DFT results

B₂NP(112̄0) slab [No. 156], t_film = 7.2 Å
functional: PET-OMAD-S (machine-learned potential)
surface energy: 0.3 J/m2

GaVC₂ [No. 160], neutral Vac_C defect (next to 1 Ga and 3 V), 28-atom supercell
functional: PBE
net spin moment of the cell: 1.985 μB
largest spin moment on one atom: 0.385 μB

GeSi2C2Sn [P3m1], N substituting for C (next to 4 Si), 1 in 8
functional: PBEsol
density of states within about 0.4 eV of the Fermi level: 0.126 states/eV per atom

Hf₆Al₂CN [No. 12]
functional: revPBE
remark: doubtful: it includes the strain energy of another functional's geometry
formation energy: -0.8 eV/atom

ordered Mg₀.₅Zn₀.₅O(010) slab [No. 12], t_film = 4.5 Å
functional: r2SCAN+D3(BJ)
electron affinity: 3.9 eV

HfNi2Si2 [I4/mmm], (100) surface, 3.8 Å film
functional: PBE
surface energy: 2.0 J/m2

InBPAs [P3m1], (11-20) surface, 5.6 Å film
functional: revPBE
electron affinity: 4.6 eV

Li₃Cl₂Br [No. 12], Se_Br defect, sublattice concentration 1/5
functional: HSE06@PBE
calculated widest gap near the Fermi level: 4.109 eV
calculated gap between filled and empty levels: 1.763 eV
net spin moment of the cell: 1 μB
largest spin moment on one atom: 0.314 μB

Ruddlesden-Popper Ba₂ZrS₄(100) slab, t_film = 12.3 Å
functional: PBEsol
mean distance to the nearest neighbour: 2.658 Å
distance between the film's outermost nuclei: 10.46 Å
shortest distance between two atoms: 2.389 Å

In4PAs2Sb [P3m1], Se substituting for P, 1 in 4
functional: PET-MAD-S 1.6 (machine-learned potential)
substitution energy: -0.5 eV

Ti₂Rh₃Co₃ [No. 115], Ni_Co defect (next to 4 Co, 4 Rh and 4 Ti), 8.33% Ni doping
functional: PBE
lattice constant a: 3.720 Å
lattice constant c: 7.481 Å
mean distance from the doped site to its 12 nearest neighbours: 2.612 Å
change in volume per atom: 0.136 %

Sr2ZrTiO6 [I4/m]
functional: PBEsol
highest zone-centre vibration of the computed cell: 807.0 cm⁻¹

Pt₃S₂Se₄ [No. 156], neutral V_S defect (site 1 of 2), 36-atom host supercell, chemical potentials taken from the elemental phases
functional: r2SCAN
remark: doubtful: it includes the strain energy of another functional's geometry
formation energy: 1.6 eV

yttrium orthotantalate [No. 4]
functional: HSE03
calculated widest gap near the Fermi level: 4.364 eV
calculated gap between filled and empty levels: 4.364 eV
lab value: YTaO4 (phase not stated): optical gap = 5.0 eV (luminescence excitation spectrum)

NbWSi₄ [No. 12]
functional: r2SCAN
density of states within about 0.4 eV of the Fermi level: 0.244 states/eV per atom

ordered In₀.₅Ga₀.₅P₀.₅Sb₀.₅ [No. 160]
functional: SevenNet-l3i5 (machine-learned potential)
formation energy: -0.1 eV/atom